DFT results

| compound | case | functional | remark | +1/-1 CTL relative to the Al<sub>0.25</sub>Ga<sub>0.75</sub>N VBM [eV] |
|---|---|---|---|---|
| Ga_Si near the Si<sub>3</sub>N<sub>4</sub>/Al<sub>0.25</sub>Ga<sub>0.75</sub>N heterointerface on the polar faces | 2.8 Å into the amorphous Si3N4 from interface 2, the N face, (000-1), of Al0.25Ga0.75N against Si3N4, at a site bonded to 4 N | TASK | one site in one model; involves a charge at which the stack's own anions bond to each other; not converged with the cell's size; the same calculation in HSE06 missed its lab check | 1.25 |